{"compound": "face-centered cubic gold(111) surface", "system": "16.5 Å thick film", "method": "PBEsol+D3(BJ)", "density of states within about 0.2 eV of the Fermi level [states/eV per atom]": 0.299}
{"compound": "Nb2AsP", "space_group": "Imm2", "system": "(010) surface, 5.1 Å film", "method": "PW91", "density of states within about 0.2 eV of the Fermi level [states/eV per atom]": 0.901}
{"compound": "cobalt monophosphide", "system": "film with its surfaces parallel to the (001) planes, t ≈ 11 Å, outermost P atoms replaced with As", "method": "DFT (PBEsol)", "density of states within about 0.2 eV of the Fermi level [states/eV per atom]": 0.455}
{"compound": "ScInNb2S4Se4", "space_group": "#8", "system": "free-standing 2D crystal, thickness of 2 layers", "method": "vdW-DF-cx", "density of states within about 0.2 eV of the Fermi level [states/eV per atom]": 0.179}
{"compound": "CoNiCu(110) surface", "space_group": "#107", "system": "8.8 Å thick film", "method": "r2SCAN meta-GGA", "density of states within about 0.2 eV of the Fermi level [states/eV per atom]": 0.855, "spin polarisation near the Fermi level [%]": -64.46, "largest spin moment on one atom [μB]": 2.071}
{"compound": "Li2ZnGe(110) surface", "space_group": "#216", "system": "6.5 Å thick film", "method": "DFT (PBE)", "density of states within about 0.2 eV of the Fermi level [states/eV per atom]": 0.348}
{"compound": "Ba2CuO3(010) surface", "space_group": "#71", "system": "4.1 Å thick film", "method": "PBE+D3(BJ)", "density of states within about 0.2 eV of the Fermi level [states/eV per atom]": 0.768}
{"compound": "YGa3(0001) surface", "space_group": "#194", "system": "9.0 Å thick film", "method": "DFT (PBEsol)", "remark": "doubtful", "density of states within about 0.2 eV of the Fermi level [states/eV per atom]": 0.699}
{"compound": "titanium monosilicide", "system": "film with its surfaces parallel to the (100) planes, t ≈ 7 Å, outermost Ti atoms replaced with Zr", "method": "WC", "density of states within about 0.2 eV of the Fermi level [states/eV per atom]": 0.533}
{"compound": "rock-salt hafnium(IV) carbide(001) surface", "system": "7.0 Å thick film", "method": "r2SCAN+SOC", "density of states within about 0.2 eV of the Fermi level [states/eV per atom]": 0.142}
{"compound": "Ni2ZnGa(110) surface", "space_group": "#123", "system": "10.1 Å thick film", "method": "DFT (PBE)", "density of states within about 0.2 eV of the Fermi level [states/eV per atom]": 0.561}
{"compound": "Al2Cu(001) surface", "space_group": "#71", "system": "8.3 Å thick film", "method": "r2SCAN+D3(BJ)", "density of states within about 0.2 eV of the Fermi level [states/eV per atom]": 0.259}